First-principles data

[Boltzmann equation in r2SCAN] Ca3Ga2N4 (C2/c): share of the lattice thermal conductivity that is tunnelling between modes at 300 K by the Boltzmann equation in r2SCAN = 11.46 %, ratio of the best direction's lattice thermal conductivity to the worst's at 300 K by the Boltzmann equation in r2SCAN = 1.40, lattice thermal conductivity in its worst direction at 300 K by the Boltzmann equation in r2SCAN = 4.07 W/(m K), mean width of the phonons, as a share of their frequency, in r2SCAN at 300 K = 2.3 %, mean lattice thermal conductivity at 300 K by the Boltzmann equation in r2SCAN = 4.71 W/(m K)
[r2SCAN's bands fitted to HSE06's (with spin-orbit coupling)] ZnSnSbP (Cc): band gap of the bands used, in HSE06 with spin-orbit coupling = 0.91 eV
[G₀W₀@r2SCAN] LiHf4Te8 (C2/m): narrowing of the bands at the Fermi level by G0W0 from r2SCAN = -12 %, occupied bandwidth by G0W0 from r2SCAN = 5.97 eV, quasiparticle weight Z at the Fermi level by G0W0 from r2SCAN = 0.676
[r²SCAN] SnSe5 (C2/m), (100) surface: surface energy = 0.04 J/m²
[r²SCAN] Sr3(AsO4)2 (R-3m): density = 4.96 g/cm³, energy above competing phases = -162 meV/atom, cohesive energy = 5.12 eV/atom
[r²SCAN] Tc3Co (P63/mmc): shear modulus = 155 GPa, Young's modulus = 397 GPa
[HSE] Ti3SnO8 (Cmmm): calculated least direct gap = 3.38 eV
[TASK] Ag2AlBS4 (I-4): calculated excess of the least direct gap over the band gap in TASK = 0.17 eV